inverse spinel cadmium orthostannate (Imma)
functional: optB88-vdW
remark: doubtful: it includes the strain energy of another functional's geometry
structural energy difference relative to the Pbam form: 22.09 meV atom⁻¹